Cr on Ge's site in diamond-cubic Ge [Fd-3m] (at the measured lattice, charge 0, spin 1, about Td symmetry, nucleus: Ge with 4 Ge at 2.44 to 2.45 Å, 4.01 Å from the atom with the most spin, mean of 12 alike) was studied in r2SCAN on HSE06 geometries (remark: may be spin-contaminated; the isotropic part lacks core polarization), where its isotropic ⁷³Ge hyperfine coupling a equals -2.65 MHz and its axial ⁷³Ge hyperfine coupling b (A∥ = a + 2b) equals 0.30 MHz.
A nearest-neighbor Hf_Ge–V_Ge pair in alpha-quartz GeO₂ (charge -1, spin 1/2, about C1 symmetry, nucleus: Ge with 4 O at 1.70 to 1.78 Å, 4.01 Å from the atom with the most spin) was studied in PBEsol on HSE06 geometries (remark: the isotropic part lacks core polarization), where its isotropic ⁷³Ge hyperfine coupling a equals -1.04 MHz and its axial ⁷³Ge hyperfine coupling b (A∥ = a + 2b) equals -0.23 MHz.